DFT results

r2SCAN gives NaCa$_4$SnSi$_2$ (No. 140) an energy of formation of -0.56 eV per atom.
r2SCAN predicts that Ti$_2$W$_4$Ni$_3$B$_6$ (No. 71) has a density of 11.61 g/cm³, an energy above competing phases of 23 meV/atom, a cohesive energy of 6.76 eV/atom and a states at Fermi level of 0.42 per eV per atom.
r2SCAN predicts that GdYSc$_4$Al$_4$ (No. 113) has a density of 3.90 g/cm³, an energy above competing phases of 35 meV/atom, a cohesive energy of 4.24 eV/atom and a states at Fermi level of 0.58 per eV per atom.
r2SCAN predicts that Ag3ReO5 (P-3) has an energy of formation of -0.88 eV per atom.
r2SCAN predicts that orthorhombic MnCoSi (No. 62) has a net moment of 1.32 μB per atom.
DD-r2SCANH with spin-orbit coupling gives BaPb$_2$F$_6$ (No. 143) a theoretical band gap of 6.45 eV.
r2SCAN+U predicts that KLaVO4 (P4/nmm) has a volume of 13.9 Å³ per atom.
r2SCAN gives BaMnPb (No. 129) an energy above competing phases of 76 meV/atom and a states at Fermi level of 0.07 per eV per atom.